## YPd2Sn2 (space group I4/mmm)
DFT (PBEsol) results
electronic density of states near the Fermi level (within about 0.2 eV): 0.531 states/eV per atom

## YPd6Sb (space group P4/mmm), uniaxial [001] strain of +1.2%
r2SCAN meta-GGA results
electronic density of states near the Fermi level (within about 0.2 eV): 0.422 states/eV per atom
ΔE vs. the undeformed cell: 0.897 meV/atom
uniaxial tensile stress (negative in compression): 1.421 GPa

## Ti2CoNi (space group I4/mmm)
DFT (PBEsol) results
electronic density of states near the Fermi level (within about 0.2 eV): 1.300 states/eV per atom

## Ga4N2AsSb (space group Pmm2)
DFT (PBEsol) results
electronic density of states near the Fermi level (within about 0.2 eV): 0.186 states/eV per atom

## ordered Hf0.75Ti0.25Fe (space group P4/mmm)
HSE06 hybrid DFT results
electronic density of states near the Fermi level (within about 0.2 eV): 0.126 states/eV per atom

## hexagonal iron germanide
AM05 results
electronic density of states near the Fermi level (within about 0.2 eV): 0.839 states/eV per atom
spin polarisation in the vicinity of the Fermi level: -58.88 %
highest spin moment of any atom: 1.337 μB
expt.: ordered moment 1.67 μB (hexagonal, for Fe, 4.2 K)

## CaTiRhP2 (space group I-4m2), keeping the CaMnRhP2 lattice
TM results
electronic density of states near the Fermi level (within about 0.2 eV): 0.870 states/eV per atom

## CrAu3 (space group Pm-3m), +1% biaxial strain in the (001) plane
HSE06 hybrid DFT results
electronic density of states near the Fermi level (within about 0.2 eV): 0.245 states/eV per atom
spin polarisation in the vicinity of the Fermi level: -33.23 %
highest spin moment of any atom: 4.160 μB

## TaRuCo2 (space group I4/mmm)
r2SCAN meta-GGA results
electronic density of states near the Fermi level (within about 0.2 eV): 0.724 states/eV per atom
average Fermi velocity: 3.310 10⁵ m/s

## SnAu (space group Pm-3m)
OFR2 results
electronic density of states near the Fermi level (within about 0.2 eV): 0.423 states/eV per atom
average Fermi velocity: 12.44 10⁵ m/s
ΔE (vs. P63/mmc phase): 195.3 meV/atom

## tungsten phosphide (space group I41md)
HSE06 hybrid DFT results
electronic density of states near the Fermi level (within about 0.2 eV): 0.424 states/eV per atom
average Fermi velocity: 5.630 10⁵ m/s

## ordered Ta0.5Nb0.5Ir3 (space group P-6m2)
OFR2 results
electronic density of states near the Fermi level (within about 0.2 eV): 0.352 states/eV per atom